B₄TaV (Immm); GGA-PBE; volume 8.6 Å³ per atom
Ba₂O₉Sr₂Ta₂ (P3̄m1); r2SCANh; volume 15.2 Å³ per atom
CsKNaSb (F4̄3m); HSEsol; calculated band gap 1.54 eV
BaCsI₃ (Pnma); GGA-PBE; volume 56.8 Å³ per atom
AsGa₄P₄Tl (I4̄); r2SCAN+rVV10; density 5.20 g/cm³; energy above competing phases 60 meV/atom; cohesive energy 3.53 eV/atom
CrF₂O (Cc); r2SCAN+rVV10 (remark: the magnetic order is undecided); net moment 0.00 μB per atom
I₅K₂Pd (P4/mcc); r2SCAN+rVV10; volume 40.7 Å³ per atom
Cs₂F₄Ni (P4/mmm); r2SCAN+U; largest atomic moment 1.74 μB; magnetisation 0.00 T; lead of parallel spins over the best other order -42 meV per magnetic atom
GaLi₅O₄ (Pbca); r²SCAN; electronic permittivity by r2SCAN 2.86
AsGd₂LiS₂ (Immm); r²SCAN; net moment 0.00 μB per atom
β-BaP₂Zn₂; r²SCAN; shear modulus 33 GPa; Young's modulus 84 GPa
Co₈Fe₁₄Y₇ (Fm3̄m); r²SCAN; volume 15.9 Å³ per atom